[PBEsol] HgBeS2(100) slab [#33], 9.6 Å film: surface energy = 0.38 J/m2
[PET-OMAD-S (machine-learned potential)] SnNb2O6 [C2/c], (001) surface, 11.1 Å film: surface energy = 0.74 J/m2
[r2SCAN] RhNbTaTi(110) slab [#216], 6.7 Å film: surface energy = 2.42 J/m2
[MACE-MPA-0 (machine-learned potential)] ZnCaO2(10-10) slab [#152], 15.7 Å film: surface energy = 0.93 J/m2